Simulation summary

- TiSiO₄ (titanium orthosilicate) (space group Cmmm, No. 65): LDA hole effective mass (harmonic mean over directions) 1.864 m_0
- NbLiO₂S (space group Cc, No. 9): r²SCAN (remark: doubtful) hole effective mass (harmonic mean over directions) 0.762 m_0
- InSe, sheet: PBE+D4 hole effective mass (harmonic mean over directions) 3.461 m_0
- Ga₅InP₆ (space group Cm, No. 8): r²SCAN hole effective mass (harmonic mean over directions) 0.222 m_0